Computed values

Crystal & Symmetry & System & Functional & Remark & Principal ¹⁸³W hyperfine value (smallest in size) [MHz] & Principal ¹⁸³W hyperfine value (middle in size) [MHz] & Principal ¹⁸³W hyperfine value (largest in size) [MHz] \\
\hline
ordered Hf$_{0.5}$Zr$_{0.5}$O$_2$ & Pc, No. 7 & hydrogen–tungsten complex (H$_{\mathrm{i}}$–W$_{\mathrm{Hf}}$), polar orthorhombic phase, Hf and Zr in alternate (001) planes, charge -2, spin 1/2, about C1 symmetry, nucleus: W with 1 H at 1.71 Å, 6 O at 2.06 to 2.29 Å and 1 Zr at 2.91 Å, part of the defect and with the most spin & hybrid DFT (HSE06) & transition-metal guests' couplings missed their lab check; much of the isotropic part may be the PAW potential's error; the PAW potential made test molecules' isotropic parts too large; the orbital term is left out, and may be large; the isotropic part lacks core polarization; in a test radical the isotropic part was over 25% off the all-electron value & -91.3 & -142 & -179 \\
monoclinic ZrO$_2$ & - & tungsten incorporated on the zirconium sublattice (WZr), charge 0, spin 1, about C1 symmetry, nucleus: W with 7 O at 2.02 to 2.20 Å, part of the defect and with the most spin & hybrid DFT (HSE06) & transition-metal guests' couplings missed their lab check; much of the isotropic part may be the PAW potential's error; the PAW potential made test molecules' isotropic parts too large; the orbital term is left out, and may be large; the isotropic part lacks core polarization; in a test radical the isotropic part was over 25% off the all-electron value & -158 & -177 & -196 \\